First-principles data

r2SCAN+rVV10 predicts that a surface O atom (bonded to 2 Ti, and to Si of the adsorbate; 1.1 Å below the adsorbate-free surface's top heavy atom) beside intact adsorbed SiF4 on hydroxylated anatase TiO2(001), with 4.7 terminal OH per nm² (coverage 0.78 per nm²) (remark: the real surface's full reconstruction is left out) has a minimum bond distance r_min(O–Ti) of 1.97 Å, a longest O–Ti bond length of 2.06 Å and an O–Si bond length to the adsorbate of 1.66 Å.